First-principles data

At the r²SCAN level, orthorhombic Se2 Te1 Zn3 (C222) shows a volume of 24.6 Å³ per atom.
At the r²SCAN level, monoclinic Cl1 S2 Tl1 Zr1 (P21/m) shows a volume of 27.0 Å³ per atom.
According to r2SCAN+SOC, orthorhombic Ga3 Hf2 Rh6 Zr1 (Immm) has a volume of 15.4 Å³ per atom.
According to TM, hexagonal Co3 Si1 (P63/mmc) (+2% biaxial strain parallel to (10-10)) has a volume of 10.4 Å³ per atom.